{"compound": "ZrN (zirconium mononitride)", "space_group": "Fm3̄m, #225", "system": "bound B–vacancy pair, with the vacancy on the Zr site,", "method": "DFT-r2SCAN", "remark": "not checked against measurements", "log10 of the vacancies per host atom needed to trap half of the B (100 °C)": -16.6, "log10 of the vacancies per host atom needed to trap half of the B (400 °C)": -9.3, "log10 of the vacancies per host atom needed to trap half of the B (800 °C)": -5.9}